Simulation summary

We ran r2SCAN+rVV10 on Sn5Te6 (space group R-3m) and found that its shear modulus μ is 12 GPa and its elastic modulus is 34 GPa.

We ran r2SCAN+rVV10 on K3Cu(CN)4 (space group R3c) and found that its shear modulus μ is 8 GPa and its elastic modulus is 21 GPa.

We ran r2SCAN+rVV10 on Ir7Pt (space group No. 166) and found that its shear modulus μ is 215 GPa and its elastic modulus is 542 GPa.

We ran r2SCAN meta-GGA on Sr3Ga2O6 (space group No. 60) and found that its shear modulus μ is 23 GPa and its elastic modulus is 63 GPa.

We ran r2SCAN meta-GGA on CaTcO3 (space group No. 62) and found that its shear modulus μ is 91 GPa and its elastic modulus is 236 GPa.

When NaBa2O (space group No. 67) is calculated with GGA-PBEsol, the shear modulus μ is 6 GPa and the elastic modulus is 14 GPa.

We ran r2SCAN+U on Li3CuO3 (space group P42/mnm) and found that its shear modulus μ is 37 GPa and its elastic modulus is 98 GPa.

We ran r2SCAN+rVV10 on pyrite-type CdSe2 and found that its shear modulus μ is 23 GPa and its elastic modulus is 60 GPa.

When YMn4Ga4Al4 (space group No. 139) is calculated with r2SCAN meta-GGA, the shear modulus μ is 70 GPa and the elastic modulus is 163 GPa.

We ran GGA-PBEsol on HgBi2 (space group No. 164) and found that its shear modulus μ is 12 GPa and its elastic modulus is 32 GPa.

When Mo2CdC (space group No. 194) is calculated with r2SCAN meta-GGA, the shear modulus μ is 90 GPa and the elastic modulus is 231 GPa.

We ran r2SCAN meta-GGA on Bi3InO6 (space group No. 148) and found that its shear modulus μ is 32 GPa and its elastic modulus is 84 GPa.